Calculated properties

Hf3P2S3 [#189]
functional: DFT-PBE
formation enthalpy: -1.14 eV per atom

VHf3CN3 [#38], spins ferromagnetic
functional: optB88-vdW
remark: doubtful: it includes the strain energy of another functional's geometry
formation enthalpy: -1.72 eV per atom